r²SCAN predicts that the (110) surface plane of Hf2TaRu [P4/mmm] (9.1-Å-thick slab) has a density of states within about 0.2 eV of the Fermi level of 0.830 states/eV per atom.